Calculated properties

When thorium hafnium sulfide (Th$_{8}$HfS$_{17}$) (No. 12) is calculated with r2SCAN, the magnetisation is 0.020 T and the spin polarisation at Fermi level is -35 %.
When the Co-Pt-Cu compound CoPt$_{4}$Cu (No. 123) is calculated with r2SCAN, the volume is 14 Å³/atom.
When gold gallium sulfide (AuGaS$_{2}$) (No. 7) is calculated with r2SCAN, the calculated least direct gap is 1.49 eV and the calculated band gap with spin-orbit coupling is 1.38 eV.
When sodium neptunium vanadium oxide (Na$_{2}$NpVO$_{6}$) (No. 12) is calculated with r²SCAN+U, the quadrupole coupling size (V) is 2.44 MHz and the highest NQR line (V) is 0.522 MHz.
When barium gold zinc nitride (Ba$_{2}$AuZnN) (No. 11) is calculated with r²SCAN+rVV10, the mean Bader charge (Ba) is 1.29 e, the mean Bader charge (Au) is -1.19 e, the mean Bader charge (Zn) is 0.29 e and the mean Bader charge (N) is -1.67 e.
We ran r²SCAN+rVV10 on indium vanadium telluride (InV$_{4}$Te$_{8}$) (No. 216) and found that its electrons per atom (filled shells, In 5s) is 1.1, its band centre from the Fermi level (filled shells, In 5s) is -6.58 eV, its electrons per atom (filled shells, In 5p) is 1.8, its electrons per atom (filled shells, V 3d) is 3.8, its band centre from the Fermi level (filled shells, V 3d) is -1.71 eV and its electrons per atom (filled shells, Te 5s) is 1.8.
When ordered TaTe$_{1.5}$Se$_{0.5}$ (No. 187) is calculated with r²SCAN+rVV10, the states at Fermi level with spin-orbit coupling is 0.63 per eV per atom.
When cesium mercury nickel fluoride (Cs$_{3}$Hg$_{2}$NiF$_{9}$) (No. 164) is calculated with HSE06, the calculated band gap is 3.1 eV.